Calculated properties

1. α-quartz SiO2(10-10) with 7.6 vicinal silanols per nm², etch step (*O)2SiF2 + H2O(g) → (*O)SiF2(OH) + *OH (H2O breaking the Si-O back bond; once the site has reacted with 1 HF), A_cell = 1.31 nm²: RPBE//r²SCAN+rVV10 (remark: r2SCAN+rVV10 missed its lab check on barriers; a higher saddle may lie on the way) reaction barrier measured from the adsorbed initial state 1.37 eV, transition state energy E_TS referenced to the free reactants 1.04 eV, energy barrier for the reverse reaction 1.13 eV
2. Ge(111), with one Br on each top Ge atom, etch step (*Ge)2GeBr2 + HCl(g) → (*Ge)GeBr2Cl + *GeH (HCl breaking the Ge-Ge back bond; once the site has reacted with 1 Br2), 1.25 nm² cell: rev-vdW-DF2//r²SCAN+rVV10 (remark: r2SCAN+rVV10 missed its lab check on barriers; a barrierless path may exist; a higher saddle may lie on the way; an adsorbed atom starts beneath the surface; includes the strain of a crowded layer; other bonds change too; the path was followed in a higher electronic state; the saddle covers only a later part of the step) barrier height measured from the initial state of the reaction path 1.17 eV, apparent activation barrier relative to the separated reactants -0.79 eV